Computed values

Q: What does DFT (PBEsol) give for CsRbCdZrO4 [I-4] (remark: doubtful: the cell and its end members may not have kept one structure)?
A: The mixing enthalpy with respect to I-4 Rb₂CdZrO₄ and I-4 Cs₂CdZrO₄ is 11.08 meV per atom.